Hg$_5$Te$_4$Se(10$\bar{1}$1) [R3m, rhombohedral], outermost layer half a plane of Hg, subsurface Te, Hg, Te, Hg, Te, Hg and Se and, on the other side, outermost layer half a plane of Hg, subsurface Te, Hg and Se
functional: r2SCAN+rVV10
mean surface energy: 0.34 J/m²
mean tensile surface stress averaged over directions: 0.2 N/m

CsCl-type MgAu(100), outermost layer Mg, subsurface Au and, on the other side, outermost layer Au, subsurface Mg
functional: r2SCAN
mean surface energy: 1.24 J/m²
mean tensile surface stress averaged over directions: 0.7 N/m

Mg$_2$Sn$_2$AsP$_3$(001) [C2, monoclinic], outermost layer half a plane of As, subsurface Mg
functional: r2SCAN+rVV10
mean surface energy: 0.91 J/m²
empty surface states below conduction bottom: 0.47 eV
mean tensile surface stress averaged over directions: 2.1 N/m

HfZrZn$_6$(10$\bar{1}$1) [P$\bar{6}$m2, hexagonal], outermost layer 2 Zn, subsurface ZrZn and, on the other side, outermost layer 2 Zn, subsurface HfZn
functional: r2SCAN
mean surface energy: 1.65 J/m²
mean tensile surface stress averaged over directions: 1.9 N/m

ZrWMo(110) [Imma, orthorhombic], outermost layer Zr, subsurface WMo and, on the other side, outermost layer WMo, subsurface Zr
functional: r2SCAN
mean surface energy: 3.12 J/m²
mean tensile surface stress averaged over directions: 2.7 N/m

TiW [Amm2], (100) surface, ending in Ti3W over TiW3 and, on the other side, ending in TiW3 over Ti3W
functional: r2SCAN
mean surface energy: 2.64 J/m²
mean tensile surface stress averaged over directions: 2.5 N/m

TiSi$_2$O$_6$(100) [C2/c, monoclinic], outermost layer 2 O, subsurface Si and, on the other side, outermost layer O, subsurface Ti
functional: r2SCAN
mean surface energy: 0.70 J/m²
filled surface states above valence top: 0.39 eV
mean tensile surface stress averaged over directions: 0.2 N/m

Cu$_3$PSe$_4$(110) [I$\bar{4}$2m, tetragonal], outermost layer CuPSe$_2$, subsurface Se and, on the other side, outermost layer Se, subsurface 2 Cu
functional: r2SCAN
mean surface energy: 0.34 J/m²
mean tensile surface stress averaged over directions: 1.2 N/m

Ca$_2$FeNi$_3$Ge$_4$(101) [P$\bar{4}$m2, tetragonal], outermost layer half a plane of Ca, subsurface NiGe and, on the other side, outermost layer half a plane of Ca, subsurface FeGe
functional: r2SCAN
mean surface energy: 1.25 J/m²
mean tensile surface stress averaged over directions: 0.7 N/m

Sr5Cd2Sb5F [Cmcm], (010) surface, ending in half a plane of Sb over 2 Sr and, on the other side, ending in half a plane of Sb over Sr
functional: r2SCAN+rVV10
mean surface energy: 0.82 J/m²
mean tensile surface stress averaged over directions: 0.1 N/m

Ag$_2$In$_2$TeSe$_3$(001) [C2, monoclinic], outermost layer Se, subsurface In and, on the other side, outermost layer Ag, subsurface Te
functional: r2SCAN+rVV10
mean surface energy: 0.43 J/m²
mean tensile surface stress averaged over directions: 0.3 N/m

Sr$_2$TaMoO$_6$(001) [I4/m, tetragonal], outermost layer TaMoO$_4$, subsurface Sr$_2$O$_2$ and, on the other side, outermost layer Sr$_2$O$_2$, subsurface TaMoO$_4$
functional: r2SCAN+U
mean surface energy: 1.38 J/m²
filled surface states above valence top: 0.63 eV
empty surface states below conduction bottom: 0.39 eV
mean tensile surface stress averaged over directions: 1.1 N/m

alpha-MnMoO4-type CrVO$_4$(001), outermost layer 2 O, subsurface Cr (out of CrO) and 2 O and, on the other side, outermost layer O (out of CrO), subsurface V
functional: r2SCAN+U
mean surface energy: 0.88 J/m²
filled surface states above valence top: 0.36 eV
empty surface states below conduction bottom: 0.42 eV
mean tensile surface stress averaged over directions: 0.7 N/m

Fe$_2$Al$_3$(101) [I4/mmm, tetragonal], outermost layer Fe, subsurface Fe and, on the other side, outermost layer Al, subsurface Al and Al
functional: r2SCAN
mean surface energy: 2.11 J/m²
mean tensile surface stress averaged over directions: 1.1 N/m

Sc$_2$Fe$_3$Si$_5$(110) [P4/mnc, tetragonal], outermost layer Sc, subsurface Si and, on the other side, outermost layer Fe, subsurface Si
functional: r2SCAN
mean surface energy: 1.96 J/m²
mean tensile surface stress averaged over directions: 1.9 N/m

Ba$_3$Sb$_4$(101) [Fdd2, orthorhombic], outermost layer Sb, subsurface Sb and Ba and, on the other side, outermost layer Sb, subsurface Sb and 2 Ba
functional: r2SCAN+rVV10
mean surface energy: 0.58 J/m²
mean tensile surface stress averaged over directions: 0.3 N/m